[DFT (PBEsol)] ZrTiCSe [P-6m2]: minimum optical phonon frequency ω_min at the Γ point (imaginary modes negative) = 115.8 cm^-1, phonon contribution to the basal-plane electrical resistivity at 300 K = 15.82 μΩ-cm, e-ph resistivity at 300 K (I ∥ c) = 25.38 μΩ-cm, electron-phonon coupling constant λ = 0.122, conduction-electron mean free path at 300 K = 20.73 nm
[DFT (PBEsol)] tistarite (titanium(III) oxide): density of electronic states g(E) within roughly 0.4 eV on either side of the Fermi level = 0.583 states/eV per atom, highest Γ-point phonon frequency of the simulation cell = 540.5 cm^-1